crystal  symmetry  case  theory  remark  result
the reaction Al(C2H5)(Cp)* → Al(C2H5)* + (Cp)* on Al-terminated Al3Ta(110)  -  -  optB88-vdW//rev-vdW-DF2  this method puts whole depositions too far uphill  reaction energy with each species adsorbed separately 0.06 eV
isolated neutral Re–Pb atom pair  -  most stable electronic state found  scalar-relativistic r²SCAN  -  HOMO energy at 0.45 Å -3.30 eV; HOMO energy at 0.5 Å -3.51 eV; HOMO energy at 0.6 Å -5.10 eV; HOMO energy at 0.7 Å -5.49 eV; HOMO energy at 0.8 Å -5.47 eV; HOMO energy at 0.9 Å -5.57 eV
isolated slab with 5 metal-atom layers built from bulk ferroelectric Pca21 HfO$_{2}$ in the (111) orientation  -  polar axis along c, 2 H$_{2}$O adsorbed on each surface per 45 Å² cell  one-shot HSE06 on r²SCAN+rVV10 orbitals and geometries  this method missed its lab check; sensitive to the arrangement of H; the k-mesh can miss a band edge  ionisation potential from the bulk valence band maximum at the positively polarised face 7.17 eV; bulk-referenced IP on the negative side of the polarization 8.81 eV
bixbyite In2O3  Ia-3  Y on In's site, charge +1, spin 1/2, on the In site with 6 O at a mean 2.19 Å, about C2 symmetry, nucleus: O with 3 In at 2.15 to 2.26 Å, with the most spin, mean of 2 alike  DD-PBE0 on HSE06 geometries  -  ¹⁷O isotropic hyperfine coupling constant -40.9 MHz; b(¹⁷O) in A∥ = a + 2b -72.9 MHz; ¹⁷O nuclear quadrupole coupling e²Qq/h -7.45 MHz; atomic spin population (Voronoi partitioning) 0.458 electrons
conversion of adsorbed RuH$_{2}$ and adsorbed hydrogen into adsorbed RuH and adsorbed H$_{2}$ on Ru(0001)  -  -  harmonic transition-state theory on r²SCAN+rVV10//rev-vdW-DF2  the same calculation in rev-vdW-DF2 missed its lab check on barriers  log10(k$_{f}$/s⁻¹) at 200 °C, per site at unit coverages 2.8; log10(k$_{f}$/s⁻¹) at 300 °C, per site at unit coverages 4.9; log10(k$_{f}$/s⁻¹) at 400 °C, per site at unit coverages 6.4; 300 °C reverse rate constant per site at unit coverages, log10(k/s⁻¹) 9.9
I⁻ + TaI⁺ ion-pair channel of gas-phase TaI$_{2}$ under electron impact  -  -  B2GP-PLYP-D3(BJ)//ωB97X-D3(BJ)  not checked against measurements; a ground state's spin is unsure  reaction threshold energy from thermochemistry at 0 K 8.05 eV
In-Zn-O in the amorphous phase (In:Zn at. ratio 1:1)  -  In atom (with a share of the trapped electrons; neighbours O at 2.16, 2.17 and 2.17 Å; nearest metal In at 2.93 Å; 3.91 Å from the defect) at interstitial H (charge -1; as a hydroxyl; nearest metals Zn at 2.5 Å, Zn at 2.5 Å, Zn at 2.6 Å, In at 2.6 Å and In at 2.6 Å)  HSE06 ΔSCF on r²SCAN geometries  not checked against measurements; a learned potential made the glass; metals trap two of the electrons, and in HSE06 such forms are almost never as stable as charge +1; without the cell's charged background, about 0.2 eV higher per unit of positive charge  ΔBE(In 3d) relative to the In mean in the defect-free film -0.13 eV
SiOₓ (amorphous, x = 1.5, cell formula Si$_{44}$O$_{66}$)  -  reaction Si-O + HF → Si-F + H-O of one molecule with one Si-O bond, one typical site, bond length 1.63 Å, attacked Si bound to 3 O and 1 Si, leaving O bound to 2 Si with a bond angle of 146°  rev-vdW-DF2 on r²SCAN+rVV10 geometries  barely checked against measurements; the glass is a bond-switching model; probably about 0.2 eV too low, to judge by coupled cluster on molecules  TS energy (relative to the isolated molecule and bare glass) 1.10 eV; ΔE‡ relative to the molecule's lowest minimum beside the bond 1.45 eV
amorphous In-Zn oxide (In:Zn = 1:2)  -  In atom (bonded to 4 O; to 5 O without the defect; 2.69 Å from the defect) at an O vacancy (charge +2; the missing O was bonded to 3 In and 1 Zn; nearest metals In at 2.3 Å, Zn at 2.5 Å, In at 2.7 Å, In at 3.2 Å and In at 3.3 Å)  r2SCAN  not checked against measurements; a learned potential made the glass; without the cell's charged background, about 0.2 eV higher per unit of positive charge; with the core hole its sign may differ  ΔE$_{B}$(In 1s, initial state) with respect to the pristine-film In average 0.05 eV; initial-state ΔBE(In 1s) vs. the same atom without the defect 0.27 eV
bilayer HfSe$_{2}$ in antiparallel alignment as it slides from the AbC AcB to the AbC BaC configuration  -  vertical pressure P$_{z}$ = 2 GPa, site labels in bottom-up order, uppercase anions  LDA  not checked against measurements  shear domain wall energy (Frenkel-Kontorova model) 0.889 eV/nm; Frenkel-Kontorova tensile soliton energy 1.393 eV/nm; tensile DW width (FK model) 5.08 nm
Si$_{0.5}$Ge$_{0.5}$(100)-p(2×2) (clean, asymmetric-dimer model)  -  C atom (in C4H12NSi; bonded to 3 H and N; one of 2 alike) of reacted SiMe2(NMe2)2 (split into C4H12NSi (on Ge and Si) and C2H6N (on Si)), adsorbed at a surface density of 0.82 × 10¹⁴ per cm²  HSE06 ΔSCF on r²SCAN+rVV10 geometries  its lab check passed, but had no case like this; one random arrangement of the alloy; other products may be lower  C 1s core ionization energy (relative to the vacuum level of the surface with no adsorbate, calibrated using one experimental peak) 290.95 eV
AlN(10$\bar{1}$0) with Al-NH$_{2}$ and N-H surface groups, one on each top Al and N atom  -  reaction N-AlMe(OiPr)* + H → N-AlMe* + iPrOH (ligand's removal by a hydrogen atom; following N-H* + AlMe2(OiPr) → N-AlMe(OiPr)* + CH4; the grafted Al is bonded to one N and one NH2 of the surface), 0.93 nm² slab cell  transition-state theory on RPBE//r²SCAN+rVV10  not checked against measurements; the products lie above the transition state  log10 of the reaction rate per free site in s⁻¹ from the gas at 1 Torr and 100 °C -1.0; log10 of the reaction rate per free site in s⁻¹ from the gas at 1 Torr and 200 °C 0.2; log10 of the reaction rate per free site in s⁻¹ from the gas at 1 Torr and 300 °C 1.0; log10 of the reaction rate per free site in s⁻¹ from the gas at 1 Torr and 400 °C 1.5
interstitial H in amorphous In-Zn oxide (In:Zn = 2:1)  -  168-atom sample no. 7  r²SCAN + transition-state theory  a learned potential made the glass; the activation energy is too high, to judge by measurements  log10(D [cm²/s]) (q = +1, T = 100 °C) -18.7; log10(D [cm²/s]) (q = +1, T = 200 °C) -15.2; log10(D [cm²/s]) (q = +1, T = 300 °C) -12.9; log10(D [cm²/s]) (q = +1, T = 400 °C) -11.3
ruthenium monosilicide  Pm$\bar{3}$m  O substituting for Ru in an off-center position  LAK + defect scattering theory  not checked against measurements; may not be converged with the cell's size  specific residual resistivity (dilute limit) 11.4 μΩ cm per at.%
gaseous Ti(MeCp)(OH)3  -  -  PBE0-D3(BJ)  -  min. d(Ti-C) (central atom–ligand) 2.365 Å; max. Ti-C bond length (central atom to ligand) 2.414 Å; min. d(Ti-O) (central atom–ligand) 1.813 Å; max. Ti-O bond length (central atom to ligand) 1.843 Å; intrinsic atomic orbital partial charge on the central titanium 1.48 e; net Bader charge on the Ti center 2.21 e
InP (space group F-43m) doped with Ge to 1.2×10²¹ cm⁻³ (6.25% substitution of P)  -  periodically repeated neutral impurity, at the pure host's r2SCAN+rVV10 lattice constants, SOC not included  r2SCAN  the same calculation in HSE06 missed its lab check  energy upshift ΔE of the fundamental absorption edge 0.327 eV
V_O near the a-Al$_{2}$O$_{3}$/a-In$_{3}$GaZn$_{2}$O$_{8}$ interface  -  with the Fermi level at the a-In$_{3}$GaZn$_{2}$O$_{8}$ VBM and O$_{2}$ molecules as reference state, 0.6 Å into a-In$_{3}$GaZn$_{2}$O$_{8}$ from interface 2, bonds to 1 aluminum, 1 gallium and 1 indium  HISS  one site in one model; not converged with the cell's size; a lower structure may be missing; not checked against measurements  formation energy (q = +2) -1.23 eV
gas-phase dissociative ionization e⁻ + InH2(iPr) → InH(iPr) + H⁺ + 2 e⁻  -  -  B2GP-PLYP-D3(BJ)//ωB97X-D3(BJ)  not checked against measurements  reaction threshold energy from thermochemistry at 0 K 16.43 eV
N occupying the oxygen site in underdense a-InGaZnO$_{4}$ (ρ = 5.53 g cm⁻³)  -  O site originally coordinated by Ga (1.90 Å) and three In (2.25, 2.25 and 2.32 Å)  DD-PBE0  a learned potential made the glass; not checked against measurements, and a related check on crystals missed; a single hole may be bound too weakly; one site in one model  (+/0) CTL below the CBM 1.09 eV; (0/-) CTL below the CBM 1.33 eV; (+/0) CTL above the VBM 2.55 eV; (0/-) CTL above the VBM 2.31 eV
clean RuAl(110)  -  Cl atom (bonded to Al, and to Ru of the surface; one of 2 alike) of intact adsorbed AlMeCl2, adsorbed at a surface density of 1.00 × 10¹⁴ per cm²  r²SCAN ΔSCF on r²SCAN+rVV10 geometries  not checked against measurements; at best metastable, as a reacted form is lower  core-level Cl 2p3/2 binding-energy shift (relative to Cl bonded to Al in gaseous AlMeCl2, after adding the adsorbate-free surface's work function) -2.40 eV; initial-state part of the Cl 2p3/2 shift (relative to Cl bonded to Al in gaseous AlMeCl2, after adding the adsorbate-free surface's work function) 0.45 eV; final-state (screening) part of the Cl 2p3/2 shift (relative to Cl bonded to Al in gaseous AlMeCl2, after adding the adsorbate-free surface's work function) -2.85 eV
3C-SiC (space group F-43m) with 0.926% of the C atoms replaced by Al (4.5×10²⁰ cm⁻³)  -  neutral dopants arranged periodically, fixed undoped r2SCAN cell, without spin-orbit interaction  r2SCAN  not checked against measurements  mag. moment/dopant 1 μ_B; Al magnetic moment 0.13 μ_B; spin moment on the atoms adjacent to Al 0.19 μ_B
2H-molybdenum diselenide  -  N incorporated on the Se sublattice  DD-RSH-CAM  this method missed its lab check  most positive stable charge state 0.00 e; lowest stable charge state -1 e
surface of dried amorphous SiO$_{2}$, with exposed Si atoms under strain and 1.4 free OH per square nanometre  -  F atom (bonded to Si of the surface) of reacted BF3 (split into BF2 (on O) and F (on Si)), adsorbed at a surface density of 0.69 × 10¹⁴ per cm²  r²SCAN ΔSCF on r²SCAN+rVV10 geometries  its lab check passed, but had no case like this; one small patch, and a learned potential made the glass; the surface is metastable, as it has a lower form; other products may be lower  F 1s core ionization energy (relative to the vacuum level of the surface with no adsorbate, calibrated using one experimental peak) 692.74 eV
reaction Rh(acac)(cod)* → Rh(cyclo[CH2CH2CHCHCH2CHCHCH])(acac)* + H* on Rh(111) precovered with 10.2 Si per nm²  -  1.57 nm² cell, acac: acetylacetonate, cod: 1,5-cyclooctadiene  harmonic transition-state theory on r²SCAN+rVV10//rev-vdW-DF2  the same calculation in rev-vdW-DF2 missed its lab check on clean surfaces' barriers; a bond is so stretched that an adsorbate may be little more than its pieces; an adsorbed state may be short-lived; the barrier may be far too high, as the path may not begin at the reactant's lowest pose; the surface itself rearranges; only an estimate, as no saddle converged; the slab's lower magnetic state isn't used; may be too fast, as any rise to the separated fragments isn't counted  log10 of the forward rate constant in s⁻¹ at 200 °C 0.4; log10 of the forward rate constant in s⁻¹ at 300 °C 2.6; log10 of the forward rate constant in s⁻¹ at 400 °C 4.2